PBEsol predicts that CrCo2CuN (P4/mmm) (on the lattice of CrCo2PdN) has a mean density of states in a window of roughly ±0.2 eV centred on E_F of 0.881 states/eV per atom, a spin polarization around the Fermi energy of -23.31 %, a max. atomic spin moment m_s of 1.831 Bohr magnetons, a magnetocrystalline anisotropy energy E_MCA (positive favors an easy axis) of -0.048 meV/atom, a MAE per unit volume (positive for easy-axis anisotropy) of -0.728 MJ/m³ and an orbital part of the moment on the most strongly magnetic element of -0.015 Bohr magnetons.
N12 gives Ti3Se5Te (R3, rhombohedral) a mean density of states in a window of roughly ±0.2 eV centred on E_F of 0.402 states/eV per atom.
LDA gives Zn4RhIrSr2 (Amm2, orthorhombic) (+1.12% shear strain between [001] and [100]) a mean density of states in a window of roughly ±0.2 eV centred on E_F of 0.498 states/eV per atom.
optB88-vdW gives AuSi4As2 (C2/m, monoclinic) a mean density of states in a window of roughly ±0.2 eV centred on E_F of 0.283 states/eV per atom.
r2SCAN+D3(BJ) gives GeSeTe (Immm, orthorhombic) (at 4.5 GPa) a mean density of states in a window of roughly ±0.2 eV centred on E_F of 0.210 states/eV per atom.
LDA gives SnNiCo2 (P4/mmm, tetragonal) (on the lattice of Pd2NiSn) a mean density of states in a window of roughly ±0.2 eV centred on E_F of 1.675 states/eV per atom, a mean Fermi speed of 1.262 10⁵ m/s, a spin polarization around the Fermi energy of -80.99 % and a max. atomic spin moment m_s of 1.068 Bohr magnetons.
vdW-DF2 predicts that V2Zr2C3N (R-3m, rhombohedral) has a mean density of states in a window of roughly ±0.2 eV centred on E_F of 0.391 states/eV per atom.
rMGGAC gives ReRbF6 (R-3m, rhombohedral) (remark: doubtful: the average over energy may be far from the value at the Fermi level itself, and can even change the other way) a mean density of states in a window of roughly ±0.2 eV centred on E_F of 0.679 states/eV per atom.
SOGGA11 gives ZnPd2Pt5 (I4/mmm, tetragonal) (+2.4% biaxial strain in the (100) plane) a mean density of states in a window of roughly ±0.2 eV centred on E_F of 1.018 states/eV per atom.
LDA gives Pt5TiP (P4/mmm, tetragonal) (+3% biaxial strain in the (001) plane) a mean density of states in a window of roughly ±0.2 eV centred on E_F of 0.698 states/eV per atom.
WC predicts that Cd2WNbN4 (P-6m2) (at 10 GPa) has a mean density of states in a window of roughly ±0.2 eV centred on E_F of 0.346 states/eV per atom.
LDA gives Pd5NiGe4 (Pm) (-1.5% uniaxial strain along [100]) a mean density of states in a window of roughly ±0.2 eV centred on E_F of 0.201 states/eV per atom.
r2SCAN+rVV10 gives ordered FeS0.25Te0.75 (P4mm, tetragonal) a mean density of states in a window of roughly ±0.2 eV centred on E_F of 0.683 states/eV per atom, a spin polarization around the Fermi energy of -5.20 % and a max. atomic spin moment m_s of 2.970 Bohr magnetons.
r2SCAN+rVV10 predicts that ordered W0.5Mo0.5Pd2 (P4/mmm, tetragonal) has a mean density of states in a window of roughly ±0.2 eV centred on E_F of 0.720 states/eV per atom.
PBEsol predicts that Ga2GeTe4 (I-4m2, tetragonal) has a mean density of states in a window of roughly ±0.2 eV centred on E_F of 0.599 states/eV per atom.
PBEsol gives Ir2SrSi2 (I4/mmm, tetragonal) (-3% uniaxial strain along [100]) a mean density of states in a window of roughly ±0.2 eV centred on E_F of 0.294 states/eV per atom, a strain energy E_s of 11.61 meV/atom and a σ (uniaxial, tension positive) of -6.925 GPa.
PBEsol gives Co2NbTi3 (P4/mmm, tetragonal) a mean density of states in a window of roughly ±0.2 eV centred on E_F of 0.970 states/eV per atom, a polycrystalline shear modulus in the Voigt-Reuss-Hill approximation of 51.51 GPa, a modulus of elasticity (Hill average) of 140.8 GPa, a c11 of 250.8 GPa, a c12 of 154.4 GPa and a c13 of 143.5 GPa.
PBEsol gives CuPt4Ni3 (P4/mmm, tetragonal) a mean density of states in a window of roughly ±0.2 eV centred on E_F of 1.353 states/eV per atom, a spin polarization around the Fermi energy of -42.28 % and a max. atomic spin moment m_s of 0.722 Bohr magnetons.
PBEsol gives Sm3LaN4 (Pm-3m, cubic) (remark: doubtful: the average over energy may be far from the value at the Fermi level itself, and can even change the other way) a mean density of states in a window of roughly ±0.2 eV centred on E_F of 2.489 states/eV per atom.
r2SCAN+rVV10 predicts that Al3Cu2Ir2 (I4mm, tetragonal) (on the lattice of Co2Cu2Al3) has a mean density of states in a window of roughly ±0.2 eV centred on E_F of 0.195 states/eV per atom.
PBEsol predicts that W (Pm-3n) (-1% uniaxial strain along [110]) (remark: doubtful) has a mean density of states in a window of roughly ±0.2 eV centred on E_F of 0.364 states/eV per atom.
MS-B86bl gives NiPt4Ag3 (P3m1) a mean density of states in a window of roughly ±0.2 eV centred on E_F of 0.792 states/eV per atom and a spin polarization around the Fermi energy of 0.16 %.
HSE06 gives Sn2Ag2YCa (P-3m1, trigonal) a mean density of states in a window of roughly ±0.2 eV centred on E_F of 0.365 states/eV per atom.
rVV10 gives Fe2Sb3 (R-3c, rhombohedral) (+1.5% biaxial strain in the (0001) plane, other dimensions held) a mean density of states in a window of roughly ±0.2 eV centred on E_F of 0.911 states/eV per atom, a spin polarization around the Fermi energy of -17.26 % and a max. atomic spin moment m_s of 0.890 Bohr magnetons.
PBEsol gives Ru8Ti (I4/mmm, tetragonal) a mean density of states in a window of roughly ±0.2 eV centred on E_F of 1.089 states/eV per atom.
rSCAN predicts that NiV (P4/mmm, tetragonal) (+1% uniaxial strain along [001]) has a mean density of states in a window of roughly ±0.2 eV centred on E_F of 0.872 states/eV per atom and a mean Fermi speed of 3.763 10⁵ m/s.
r2SCAN predicts that Ca2N2Br (C2/c, monoclinic) (-0.5% biaxial strain in the (010) plane) (remark: doubtful: the average over energy may be far from the value at the Fermi level itself, and can even change the other way) has a mean density of states in a window of roughly ±0.2 eV centred on E_F of 0.343 states/eV per atom.
PBEsol predicts that WSr2O4 (I4/mmm, tetragonal) (+3% biaxial strain in the (100) plane, other dimensions held) has a mean density of states in a window of roughly ±0.2 eV centred on E_F of 0.356 states/eV per atom, a strain energy E_s of 23.32 meV/atom and a mean in-plane stress σ_∥ (positive = tensile) of 8.535 GPa.
SCAN gives Mg2Ag3PdAl4 (P1) a mean density of states in a window of roughly ±0.2 eV centred on E_F of 0.272 states/eV per atom.
r2SCAN+SOC gives Y4ZrN5 (I4/m) a mean density of states in a window of roughly ±0.2 eV centred on E_F of 0.143 states/eV per atom.
AM05+SOC predicts that Mn5Pt (P-62m) (on the lattice of Mn5Ni) has a mean density of states in a window of roughly ±0.2 eV centred on E_F of 1.140 states/eV per atom.
PBEsol predicts that V2UO6 (C2/m, monoclinic) (remark: doubtful) has a mean density of states in a window of roughly ±0.2 eV centred on E_F of 0.998 states/eV per atom and a spin polarization around the Fermi energy of 99.95 %.